DFT results

Formula	System	Functional	Specific surface energy [J/m^2]
rock-salt SnSe(001) surface	6.0 Å thin film	SCAN	0.11